Simulation summary

crystal  symmetry  system  functional  remark  minimum site-exchange energy of two unlike atoms [eV]
Mn2B3  Cmcm  -  r²SCAN  another defect is cheaper  4.65
IrAl3  P63/mmc  -  r²SCAN  -  1.75
tetragonal Ge1 Pd5 Zr1  P4/mmm  -  r²SCAN  -  2.60
KTl2BS3  P21/m  -  r2SCAN+rVV10  -  0.06
rhombohedral Fe4 Nd2 Rh13  R3m  -  r²SCAN  -  0.14
orthorhombic Ni1 Te2 V1  Pmna  -  r2SCAN+rVV10  another defect is cheaper  1.47
triclinic Fe2 Ge1 O5  P-1  -  r2SCAN+U  -  0.61
monoclinic Mg1 Si1  P21/m  -  r²SCAN  -  2.12
SrCdAl3  I4mm  elements: metals  r²SCAN  -  0.05
Mn4FeGa  C2/m  -  r²SCAN  -  0.13
orthorhombic As2 Mo1 V1  Pmc21  -  r²SCAN  -  -0.04
orthorhombic As2 Ni3 O8  Cmce  -  r2SCAN+U  -  5.29